Calculated properties

[r2SCAN meta-GGA] SrCaSi (space group Pnma): computed Kane energy at the minimum direct band gap = 2.04 eV, computed absorption onset relative to the band gap = 0.05 eV
[r2SCAN+D4] SbTeI (space group C2/m): computed Kane energy at the minimum direct band gap = 0.00 eV
[r2SCAN meta-GGA] alpha-SnS (space group Pnma): computed Kane energy at the minimum direct band gap = 2.71 eV, computed absorption onset relative to the band gap = 0.29 eV
[r2SCAN meta-GGA] Ba₂CdH₆ (space group Fm3̄m), gap: own, wavelength: 589, thickness: 500: computed Kane energy at the minimum direct band gap = 2.00 eV
[r2SCAN+rVV10] Rb2Te2 (space group Pbam): computed Kane energy at the minimum direct band gap = 0.00 eV
[r2SCAN meta-GGA] RbGa3 (space group I-4m2): computed Kane energy at the minimum direct band gap = 0.61 eV, computed absorption onset relative to the band gap = 0.19 eV
[r2SCAN+rVV10] K3TaSe4 (space group I-43m): computed Kane energy at the minimum direct band gap = 1.51 eV
[r2SCAN+D4] NbOBr2 (space group C2), gap: HSE06, wavelength: 473, thickness: 500: computed Kane energy at the minimum direct band gap = 0.00 eV
[r2SCAN+rVV10] Rb2Hg3Sn2F12 (space group R-3): computed Kane energy at the minimum direct band gap = 3.16 eV
[r2SCAN+rVV10] Ba₂ZnO₂I₂ (space group C2/m), gap: HSE06, wavelength: 589, thickness: 500: computed Kane energy at the minimum direct band gap = 5.67 eV
[r2SCAN+rVV10] KH₄ClF₄ (space group C2), gap: G0W0, wavelength: 157, thickness: 500: computed Kane energy at the minimum direct band gap = 2.93 eV
[r2SCAN meta-GGA] Rb₂Na₂BeP₂ (space group R3̄m), gap: HSE06, wavelength: 589, thickness: 500: computed Kane energy at the minimum direct band gap = 0.00 eV